{"formula": "Ge₂Te₃(0001) slab", "sg": "P3̄1m", "xc": "r²SCAN", "surface formation energy [J m-2]": 0.06}
{"formula": "SbAsTe₂S", "sg": "P3m1", "xc": "r²SCAN+rVV10", "V/N [Å^3/atom]": 27.9}
{"formula": "WO₃", "sg": "P2₁/c", "xc": "r²SCAN+U, of the electrons alone, at long wavelengths", "optical anisotropy Δn": 0.276, "refractive index": 2.297, "experiment": "WO3 (phase not stated): refractive index 2 (at 2000 nm, probably evaporated film)"}
{"formula": "Ba₆PtTi₂O₁₁", "sg": "Immm", "xc": "r²SCAN+rVV10 with independent particles and HSE06's gap", "Abbe coefficient": 19.7, "spread of the absorption onset energy E_onset between polarisations [eV]": 0.21, "independent-particle electronic dielectric constant": 4.67, "photovoltaic efficiency limit for an absorber thickness of 500 nm [%]": 0.8, "α at λ = 589 nm [per μm]": 0.00}